Computed values

| Compound | Symmetry | Method | Result | measured |
|---|---|---|---|---|
| AgAl | R-3m | r²SCAN | L* (CIELAB colour) 91; a* value 1; CIELAB b* (+ yellow, − blue) 0.00; colour coordinate C* (CIELAB) 1 | - |
| Mo5V4 | #12 | r²SCAN | modulus of rigidity 87.0 GPa; Young's modulus (Y) 233 GPa; negative ratio of transverse to axial strain 0.34; density ρ 8.70 g/cc; bulk modulus 239 GPa; universal anisotropic index 0.79 | - |
| CS3Sc8Te3 | #166 | r²SCAN | stiffness coefficient c11 139 GPa; stiffness coefficient c12 35.5 GPa; stiffness coefficient c13 42.9 GPa; stiffness coefficient c33 138 GPa; stiffness coefficient c44 52.6 GPa; stiffness coefficient c14 -13.5 GPa | - |
| AgF12Na6 | #148 | r²SCAN | ρλ along the worst axis 583 ×10⁻¹⁶ Ω m²; spin polarization of the current -25 % | - |
| beta-BiF3 | - | r2SCAN shifted to the HSE06 gap | index of refraction along a at a wavelength of 589 nm 1.88; nb(589 nm) 1.87; refractive index along the c axis at 589 nm 1.83 | BiF3 (cubic, Fm-3m): refractive index = 1.74 (at 589 nm); BiF3 (phase not stated): refractive index = 1.74 (at 589 nm) |
| La3O8PuRb3 | #166 | r2SCAN+U | size of the spin moment per plutonium atom with spin-orbit interaction included 3.39 μ_B; total ms (with SOC) 3.85 μB per formula unit | - |
| Cu3InTe4 | #115 | r2SCAN+rVV10 | imaginary part of the interband dielectric function at 0.5 eV 46; imaginary part of the interband dielectric function at 0.75 eV 20; imaginary part of the interband dielectric function at 1 eV 12; imaginary part of the interband dielectric function at 1.25 eV 6.7; imaginary part of the interband dielectric function at 1.5 eV 3.9; imaginary part of the interband dielectric function at 2 eV 3.8 | - |
| C8H8OS2 | #4 | r2SCAN+rVV10 | calculated lowest direct bandgap 3.93 eV | - |
| Nb2O(PO4)2 | Cmce | r²SCAN | magnetization M 0.00 μ_B/atom | - |
| As2Li3Pr | #164 | r²SCAN | electron density-of-states effective mass 0.84 m₀; effective conduction band density of states (300 K) 1.9e+19 cm⁻³; E_CB2 − E_CB1 2.31 eV; mh 0.33 m₀; m*_DOS,h 0.54 m₀; hole effective density of states (Nv) at 300 K 9.8e+18 cm⁻³ | - |
| In3La3Pt2Zn | #189 | r²SCAN | average partial charge on lanthanum by Bader partitioning 1.48 e; average partial charge on platinum by Bader partitioning -1.61 e; average partial charge on zinc by Bader partitioning -0.53 e; average partial charge on indium by Bader partitioning -0.23 e | - |
| CrO4W | #7 | r2SCAN+U | energy above the ground-state hull 47 meV atom⁻¹; density ρ 7.82 g/cc | - |
| Ag2Ba4Mg3 | #12 | r²SCAN | Ba 5p PDOS per atom integrated over occupied states 6.0; band center ε_5p − EF of occupied Ba states -14.46 eV; Ag 4d PDOS per atom integrated over occupied states 9.9; band center ε_4d − EF of occupied Ag states -5.00 eV | - |
| Ba2Ge3Zn | #194 | r²SCAN | L* (CIELAB colour) 72; a* value 3; CIELAB b* (+ yellow, − blue) -1; colour coordinate C* (CIELAB) 4 | - |
| TcZn3Zr4 | #123 | r²SCAN | L* (CIELAB colour) 79; a* value -1; CIELAB b* (+ yellow, − blue) 2; colour coordinate C* (CIELAB) 3 | - |
| GaLaPd | #62 | r²SCAN | Vzz(La) 5.84 ×10²¹ V/m²; (Vxx − Vyy)/Vzz at the La site 0.72; La quadrupolar coupling magnitude 29.1 MHz; La NQR frequency ν_NQR (highest line) 5.89 MHz; Vzz(Pd) 15.3 ×10²¹ V/m²; (Vxx − Vyy)/Vzz at the Pd site 0.03 | - |
| Al2GaLaPt | #107 | r²SCAN | Ga quadrupolar coupling magnitude 3.12 MHz; Ga NQR frequency ν_NQR (highest line) 1.56 MHz; Vzz(Al) 2.83 ×10²¹ V/m²; (Vxx − Vyy)/Vzz at the Al site 0.09; Al quadrupolar coupling magnitude 10.0 MHz; Al NQR frequency ν_NQR (highest line) 3.01 MHz | - |
| Ag2Br5La | #15 | r2SCAN+rVV10 | energy above the ground-state hull 78 meV atom⁻¹; crystal binding energy relative to isolated atoms 3.54 eV atom⁻¹; density ρ 5.14 g/cc | - |
| MgS | P42/mnm | HSE06 | calculated lowest direct bandgap 4.49 eV; calculated band gap with SOC 4.49 eV | - |
| AlMg3Sn2 | #65 | r²SCAN | ε′(633 nm) -13; ε2 at 633 nm 25 | - |
| LiNi2Si | #225 | r²SCAN | unscreened plasma frequency 6.96 eV; vF,rms 5.95 ×10⁵ m/s; product of resistivity and mean free path 6.35 ×10⁻¹⁶ Ω m² | - |
| Li2HfPd2 | I4/mmm | r²SCAN | hyperbolic bandwidth 0.00 eV; average interband ε₂ between 800 and 2500 nm 25 | - |
| Br3INp | #51 | r2SCAN+rVV10 shifted to the HSE06 gap | calculated absorption onset relative to the band gap 0.44 eV; direct absorption onset at α = 10 μm⁻¹ 2.75 eV; α_direct at λ = 589 nm 0.69 per μm; photovoltaic efficiency limit of a 0.5 μm film from direct optical transitions 16.5 % | - |
| Th(NO3)2(OH)2·2H2O | #15 | r2SCAN+rVV10 | K/μ 2.11; longitudinal wave velocity 4.18 km/s; vt 2.25 km/s; average sound velocity 2.51 km/s; Debye temperature 355 K; theoretical minimum κL 1.1 W/(m K) | - |